Sn at the bcc Mo Σ13 (510)[001] symmetric tilt boundary, 1 solute atom per 0.76 nm²; RPBE (remark: the same calculation in r2SCAN missed its lab check); energy change on moving the solute from a substitutional site in bulk Mo to the most stable segregation site: -1.18 eV